First-principles data

## tantalum dioxide (110) [P4_2/mnm]/vanadium phosphide (10-10) [P6_3/mmc] interface
r²SCAN+rVV10 results
ideal work of separation (W_sep): 1.31 J/m²
smallest cross-interface atomic separation: 1.66 Å
ΔΦ (TaO2 relative to VP): -0.33 eV

## AlInAs2(001) [P-4m2] [zincblende (100)]/RbNdO2(10-14) [R-3m] interface
r²SCAN+rVV10 results
ideal work of separation (W_sep): 0.67 J/m²
smallest cross-interface atomic separation: 2.07 Å
potential step due to the interface dipole: 1.84 eV